DFT results

* CdAl2SO3 [R-3m]: LDA (remark: doubtful: it includes the strain energy of another functional's geometry) energy of formation -2.16 eV/atom
* CdTe, (110) facet, 7.0 Å thick layer: LDA calculated smallest direct gap 1.584 eV; vs measured: bulk CdTe (zincblende, F-43m): band gap = 1.49 eV (298 K, direct)
* orthorhombic Hf2SiGeO8 [#21]: SevenNet-l3i5 (machine-learned potential) shear modulus (Hill average) 62.47 GPa, Young's modulus (Hill average) 169.0 GPa, highest zone-centre vibration of the computed cell 873.1 cm⁻¹, energy of mixing from HfGeO4 and HfSiO4 in the I-4m2 structure 4.298 meV/atom, Poisson's ratio (Hill average) 0.353, longitudinal speed of sound in a polycrystal 6.390 km/s
* trigonal MoWS3Te [#156], Bi-for-Te substitution, 1/4 substitution: PBE+D3(BJ) lattice constant a 3.216 Å, lattice constant c 12.61 Å, mean distance from the doped site to its 3 nearest neighbours 2.898 Å, change in volume per atom 0.073 %
* PtHfSe2Te2, neutral vacant Te site (next to 1 Hf and 2 Pt) in a sheet, 36-atom supercell: PBEsol density of states within about 0.4 eV of the Fermi level 0.231 states/eV per atom
* rutile-type CrO2: r2SCAN lattice constant a 4.418 Å, lattice constant c 2.919 Å; vs measured: a = 4.41, c = 2.91 Å (tetragonal)
* monoclinic HfSe2 [#14], (001) facet, 13.2 Å thick layer: PET-OMAD-S (machine-learned potential) surface energy 0.69 J/m2
* cubic Ga3BaNaP4 [#215]: PET-MAD-S 1.6 (machine-learned potential) elastic constant C11 63.07 GPa, elastic constant C12 37.93 GPa, elastic constant C44 -30.06 GPa, highest zone-centre vibration of the computed cell 436.9 cm⁻¹
* trigonal PtPBr [#156], 2D form, 1L nanosheet: PBE+D3(BJ) cleavage energy 0.39 J/m2
* NiAgAl2 [R-3m], (11-20) surface, 5.6 Å film: PBE density of states within about 0.2 eV of the Fermi level 0.546 states/eV per atom
* hexagonal WSiC2 [#186]: PET-OMAD-S (machine-learned potential) bulk modulus 225 GPa
* hexagonal GaMn3, (0001) facet, 6.3 Å thick layer: PBEsol (remark: not the ground state; doubtful: the cells may be in different spin or electronic states, so their differences needn't come from the stated change) density of states within about 0.2 eV of the Fermi level 1.085 states/eV per atom, spin polarisation near the Fermi level -43.46 %, largest spin moment on one atom 2.455 μB